First-principles data

compound & case & functional & remark & result \\
\hline
unpassivated MgO(100) surface & ligand transfer O* + SF4 → O-SF3* + F*, which hands F to a top Mg atom (originally bonded to 5 O), periodic surface cell, 1.41 nm² in area & transition-state theory on rev-vdW-DF2//r2SCAN+rVV10 & not checked against measurements & log10 of the rate constant of crossing the barrier in s⁻¹ (from the adsorbed state, 150 °C) 5.5; log10 of the rate constant of crossing the barrier in s⁻¹ (from the adsorbed state, 250 °C) 7.0; log10 of the rate constant of crossing the barrier in s⁻¹ (from the adsorbed state, 350 °C) 7.9 \\
O_i in a-In-Ga-O (In:Ga = 1:2) & peroxo site, q = 0 geometry: d(O–Ga) = 1.93 Å, d(O–In) = 2.58 Å, d(O′–In) = 2.09 and 2.22 Å & HISS & a learned potential made the glass; not checked against measurements, and a related check on crystals missed; one site in one model & transition level below conduction band (0/-2) 1.45 eV; transition level above valence band (0/-2) 2.28 eV \\